First-principles data

Formula, Symmetry, Case, Functional, Remark, Highest Γ-point phonon frequency [cm⁻¹]
trigonal In2Ga2As3Sb, "P3m1, #156", uniaxially strained by +0.8% along [1-100], DFT (PBEsol), without LO-TO splitting, 244
monoclinic InGa3N3As, "Cm, #8", -, GFN1-xTB (tight binding), without LO-TO splitting, 458
Cs2TiF4Cl2, C2/m, at 2 GPa, DFT (PBEsol), without LO-TO splitting, 581
cubic Rh7Ga, "Fm-3m, #225", -, DFT (PBEsol), without LO-TO splitting, 271